Computed values

Q: What does HSE06 give for the Zr–O complex (Zr(Hf)–O(i)) in monoclinic hafnium oxide?
A: The metastable (−/2−) double acceptor level above the valence band is 2.07 eV and the metastable (−/2−) double acceptor level below the conduction band is 3.62 eV.

Task: estimate the r2SCAN result for the Al–Cl complex (Al(Zr)–Cl(O)) in monoclinic zirconia.
Answer: metastable (3+/2+) triple donor level above the valence band -0.43 eV, metastable (2+/+) double donor level above the valence band -0.19 eV and metastable (+/0) donor level above the valence band 0.00 eV